gas-phase reaction SeEt2 + H2O → SeEt(OH) + C2H6
functional: transition-state theory on PBE0-D3(BJ)
remark: not checked against measurements; the barrier from the reactants' complex may be much higher
log10(k′/s⁻¹), with k′ the pseudo-first-order rate constant at 100 Pa co-reactant and 200 °C: -34.6
log10(k′/s⁻¹), with k′ the pseudo-first-order rate constant at 100 Pa co-reactant and 300 °C: -28.0
log10(k′/s⁻¹), with k′ the pseudo-first-order rate constant at 100 Pa co-reactant and 400 °C: -23.3